DFT results

Crystal  Space group  Method  Result
orthorhombic perovskite ScVO3  -  HSE06  sizes of the largest moments within atomic spheres (V) 1.51 μB
FeGa2VO6  C2/c  HSE06  sizes of the largest moments within atomic spheres (Fe) 3.49 μB; sizes of the largest moments within atomic spheres (V) 0.80 μB
Na2YOsO6  P2_1/c  HSE06  sizes of the largest moments within atomic spheres (Os) 0.43 μB
Sc2IBr3  C2/m  HSE06  sizes of the largest moments within atomic spheres (Sc) 0.57 μB
Li4VF7  F-43m  HSE06  sizes of the largest moments within atomic spheres (V) 1.57 μB
NiAlTeO6  P4_2nm  HSE06  sizes of the largest moments within atomic spheres (Ni) 0.91 μB
CsUVCl6  P312  HSE06  sizes of the largest moments within atomic spheres (U) 2.70 μB; sizes of the largest moments within atomic spheres (V) 2.50 μB
BaMgNiF6  P-31c  HSE06  sizes of the largest moments within atomic spheres (Ni) 1.76 μB
MnF4  Cmce  HSE06  sizes of the largest moments within atomic spheres (Mn) 2.38 μB; sizes of the largest moments within atomic spheres (F) 0.10 μB
Rb2RhI2Br4  Fmmm  HSE06  sizes of the largest moments within atomic spheres (I) 0.16 μB; sizes of the largest moments within atomic spheres (Rh) 0.16 μB; sizes of the largest moments within atomic spheres (Br) 0.12 μB
Sr4Ti4O11  Amm2  HSE06  sizes of the largest moments within atomic spheres (Ti) 0.27 μB
Ag3CrBr2Cl6  C2/m  HSE06  sizes of the largest moments within atomic spheres (Cr) 2.75 μB; sizes of the largest moments within atomic spheres (Ag) 0.33 μB; sizes of the largest moments within atomic spheres (Br) 0.27 μB; sizes of the largest moments within atomic spheres (Cl) 0.10 μB